| formula | case | method | remark | quadrupole coupling C_Q of ¹⁷O [MHz] | field-gradient asymmetry η |
|---|---|---|---|---|---|
| amorphous phase of InGaZnO₄ (270 K/ps quench) | O atom (neighbours Zn at 1.85 Å (which has 3 O), In at 2.03 Å (4 O), In at 2.22 Å (6 O); 3.19 Å from the defect) at an O vacancy (charge +2; the missing O was bonded to 2 In and 1 Zn; nearest metals Zn at 2.0 Å, In at 2.0 Å, In at 2.6 Å, Ga at 3.1 Å and Ga at 3.2 Å) | HSE06 on r2SCAN geometries | such values missed their lab check; a learned potential made the glass | 6.16 | 0.48 |